Computed values

C13H16N2O9 (P21) was studied in r2SCAN+rVV10, where its energy above the convex hull equals 203 meV/atom, its energy of cohesion equals 4.84 eV atom⁻¹ and its ρ equals 1.67 g/cm³.
Ba₃GeS₅ (Pnma, #62) was studied in r2SCAN+rVV10, where its splitting of the top two valence bands equals 0.00 eV.
Within r2SCAN, ZrHf₂Sc₉ (P4/mmm, #123) is found to have a rigidity modulus of 34.4 GPa, a Young's modulus (Y) of 87.4 GPa, a Poisson's ratio (μ) of 0.27, a ρ of 4.90 g/cm³, a hydrostatic bulk modulus of 63.8 GPa and a universal anisotropy of 1.1.
Pd7Bi2Se2 (C2/m) was studied in r2SCAN, where its heat of formation equals -0.22 eV atom⁻¹.